First-principles data

compound	space group	case	method	remark	result
α-cristobalite SiO2(101) surface with 4.9 single silanol groups per nm²	-	band of the O-H stretch of OH bonded to Hf and Si (one mode per cell) at the reacting site after the step O-HfCl(OH)2* + H2O → O-Hf(OH)3* + HCl (earlier: HfCl4 binds at O-H and loses Cl as HCl, then H2O replaces the grafted group's Cl with OH, releasing HCl (twice)), simulation cell of 1.6 nm²	rev-vdW-DF2	such values missed their lab check in r2SCAN+rVV10; the product may have lower forms	harmonic vibrational frequency 3574 1/cm
gallium mononitride	-	S incorporated on the N sublattice paired with Fe incorporated on the Ga sublattice, charge 0, Cs symmetry, local vibrational mode: the highest of 3, mainly a stretch of Ga-S, in a phonon gap	HSE06 at r²SCAN's lattice	its lab check passed, but had no case like this	harmonic frequency 415 1/cm
(0001) surface of β-Si3N4 bearing 6.0 NH2 and 6.0 NH per square nanometer	-	band of the scissor of NH2 bonded to Hf and N (mixed with the scissor of NH2 bonded to Hf and Si; one mode per cell) at the reacting site after the step N-HfCl3* + N2H4 → N-HfCl2(NHNH2)* + HCl (earlier: HfCl4 binds at N-H and loses Cl as HCl), simulation cell of 1.5 nm²	r²SCAN+rVV10	such values missed their lab check in r2SCAN+rVV10; the product may have lower forms	harmonic vibrational frequency 1622 1/cm; harmonic wavenumber ν̃ of the deuterated analogue (D instead of H) 1195 1/cm
a-InGaZnO4 terminated by OH at an areal density of 6.9 nm⁻²	-	band of the Ga-O stretch of O bonded to Ga, In and Zn (mixed with the Zn-O stretch of O bonded to two Ga and two Zn; one mode per cell) at the reacting site before the step O-H* + O-ZnEt* → (O)2Zn* + C2H6 (earlier: ZnEt2 binds at O-H and loses Et as C2H6), simulation cell of 1.2 nm²	rev-vdW-DF2	such values missed their lab check in r2SCAN+rVV10; one small patch, and a learned potential made the glass; less sure, as it couples to atoms that were held	harmonic vibrational frequency 492 1/cm
4H-SiC	P63mc	Mg on Si's site next to interstitial C, 4H polytype, charge +1, Cs symmetry, local vibrational mode: the 2nd highest of 8	r²SCAN	may lie within the host's longitudinal optical band	harmonic frequency 992 1/cm; harmonic frequency with ¹³C substituted for ¹²C at the defect C atom 988 1/cm; harmonic mode frequency ω (defect Mg as ²⁶Mg instead of ²⁴Mg) 989 1/cm; wavenumber ν̃ in the harmonic approximation (C-13 rather than C-12 at a site 1.89 Å away from the defect's Mg) 972 1/cm
Ru(0001) (clean)	-	band of the bend of CH bonded to two C and two Ru (mixed with the bend of CH bonded to two C and Ru; the higher in wavenumber of 2 such; one mode per cell) at the reacting site before the step C5H5* → C5H4* + H* (earlier: Cp is adsorbed alone), simulation cell of 1.0 nm²	PBEsol	such values missed their lab check in r2SCAN+rVV10	harmonic vibrational frequency 873 1/cm
HfO2	Pca21	vacancy of Hf next to interstitial H, charge -1, C1 symmetry, local vibrational mode: the 2nd highest of 3, a bend or wag of H across its bond to O	HSE06 at r²SCAN's lattice	-	harmonic frequency 1040 1/cm
indium monophosphide	-	P on the In site paired with Cd incorporated on the In sublattice, charge +1, Cs symmetry, local vibrational mode: the 2nd highest of 9 found about its light atoms	PBEsol at r²SCAN's lattice	further local modes may be missing	harmonic mode frequency ω (64-site supercell, Brillouin zone sampled at one point) 369 1/cm
A-lanthanum sesquioxide	-	H interstitial paired with Hf incorporated on the La sublattice, charge 0, at a 4-fold site of O, Cs symmetry, local vibrational mode: the highest of 5	RPBE at r²SCAN's lattice	-	harmonic mode frequency ω (70-site supercell, Brillouin zone sampled at one point) 1049 1/cm
bare Rh(111)	-	band of the Al-Cl stretch of Cl bonded to Al (one mode per cell) at the reacting site after the step AlCl3 → AlCl2* + Cl*, 1.0 nm² cell	rev-vdW-DF2	such values missed their lab check in r2SCAN+rVV10; the product may have lower forms	harmonic vibrational frequency 537 1/cm
germanium	-	O interstitial paired with substitutional S, at the measured lattice, charge +2, Cs symmetry, local vibrational mode: the 3rd highest of 3	PBEsol	-	harmonic mode frequency ω (64-site supercell, Brillouin zone sampled at one point) 302 1/cm
gallium monoarsenide	-	O incorporated on the As sublattice paired with Mg incorporated on the Ga sublattice, charge 0, Cs symmetry, local vibrational mode: the 2nd highest of 4	r²SCAN	-	harmonic frequency 452 1/cm; harmonic mode frequency ω (64-site supercell, Brillouin zone sampled at one point) 450 1/cm; harmonic LVM frequency with the defect's ¹⁶O replaced by ¹⁸O 428 1/cm